With HSE, we obtain for ordered Ba0.75Ca0.25Te (Cmmm, #65) a calculated band gap of 2.3 eV.
Calculations on 4H-silicon carbide ((10-10) in-plane biaxial strain of -1%) with Tersoff (force field) yield an E_strained − E_unstrained of 3.707 meV/atom and an average in-plane stress (tensile positive) of -5.993 GPa.
Calculations on W2MoS3Se3 (Cm, #8) with rVV10 (remark: doubtful) yield an electron effective mass m* of 0.62 m_e.
With r²SCAN, we obtain for zinc cyanamide (I-42d, #122) (-0.5% [110] uniaxial strain) a wavenumber of the lowest-lying optical phonon at the Brillouin zone centre (negative if imaginary) of 57.14 cm-1, a mean high-frequency relative permittivity of 3.474 and a directionally averaged long-wavelength refractive index of 1.864.